Formula, Symmetry, Case, Theory, Remark, Electron affinity [eV]
HfPtS2Se2, Pm, "free-standing 2D crystal, 1L nanosheet", DFT (LDA), doubtful, 5.42
(11-20) LiAlS2 surface, P3m1, film thickness 9.4 Å, HSE06@PBE, -, 3.33